GeSi4C5 in I-4, -1% uniaxial strain along [110]; GFN1-xTB (tight binding) (remark: doubtful); conduction-band effective mass: 0.41 m0